Simulation summary

| formula | space group | functional | result |
|---|---|---|---|
| VTcN | P4/nmm | DFT-r2SCAN | maximum local moment m_max 0.66 μB; μ0M 0.00 T; absolute DOS spin polarization at EF 0.00 %; magnetic energy difference ΔE = E_other − EFM (lowest-energy other order) -14 meV per magnetic atom |
| TiMo4N3 | P21/m | PBEsol with the coupling to phonons | γ 16.56 mJ/(mol K²) |
| AgGaI4 | I-4, no. 82 | DFT-r2SCAN | magnetic moment 0.00 μ_B/atom |
| Mg2Sc3N4 | R-3m, no. 166 | DFT-r2SCAN | ΔHf -1.66 eV/atom |